Calculated properties

| Compound | Symmetry | Case | Theory | Remark | Result |
|---|---|---|---|---|---|
| AlGa2P2Sb | I-4m2 | at 4.5 GPa | HSE | - | theoretical smallest valence-to-conduction band gap at the same k-point 1.378 eV |
| Sr2NiCuSb2 (strontium nickel copper antimonide) | P-6m2 | +2.4% biaxial strain in the (0001) plane | HSE | without LO-TO splitting | highest Γ-point phonon frequency 174 cm⁻¹ |
| BaCa8P6 (barium calcium phosphide) | R-3 | - | r²SCAN | - | compression modulus 43 GPa |
| Ca-Ni-Ag compound CaNiAg | Imma | - | r²SCAN | - | D_calc 6.254 g/cm³; average nearest-neighbor distance ⟨dNN⟩ 2.779 Å; unit cell dimension a 5.305 Å; lattice parameter b 5.572 Å; cell parameter along the c axis 7.424 Å; average nearest-neighbor distance at the 6-coordinate Ni site 2.666 Å |
| BaSc2HfO6 (barium scandium hafnium oxide) | R3 | - | LDA | doubtful | hole effective mass (harmonic mean over directions) 3.013 m0 |
| Ca2YS3 (calcium yttrium sulfide) | P-3m1 | +3% uniaxial strain along [0001] | r²SCAN | - | softest optical mode frequency at q = 0 (negative if unstable) 113.8 cm⁻¹ |
| Mn-Fe-Al compound Mn2FeAl | P4/mmm | - | HISS | doubtful: it relaxed to a cell whose proportions differ from the given one's by over 8% | theoretical band gap 0.00 eV |
| HgZnSe2 | P-4m2 | - | Stillinger-Weber (force field) | - | elastic constant C44 23.33 GPa; Poisson's ratio (Hill) 0.331; longitudinal wave velocity of the polycrystalline aggregate 3.546 km s⁻¹; transverse wave speed cT in a polycrystalline solid 1.781 km s⁻¹; elastic Debye temperature θD 202.6 K |
| Rb2MoOBr5 | I4mm | - | mBEEF | - | maximum site-projected spin moment 0.925 Bohr magnetons |
| Ca-Li-Bi compound CaLiBi | I4/mmm | on the lattice of CaMgBi | GGA-PBEsol | - | softest optical mode frequency at q = 0 (negative if unstable) 47.80 cm⁻¹ |
| Li2NaInCl6 | R3 | -1.6% biaxial strain in the (10-10) plane | HSE | - | cell parameter along the c axis 17.80 Å; D_calc 2.754 g/cm³; average nearest-neighbor distance ⟨dNN⟩ 2.508 Å; shortest bond length from Na to its first coordination sphere 2.690 Å; maximum distance from Na to its first-shell neighbors 2.908 Å; lattice strain Δd/d0 of the (10-10) planes 1.390 % |
| MgZn7O8 | P3m1 | - | r²SCAN | - | unit cell dimension a 6.478 Å; cell parameter along the c axis 5.200 Å; D_calc 5.361 g/cm³; average nearest-neighbor distance ⟨dNN⟩ 1.968 Å; shortest bond length from O to its first coordination sphere 1.961 Å; maximum distance from O to its first-shell neighbors 1.984 Å |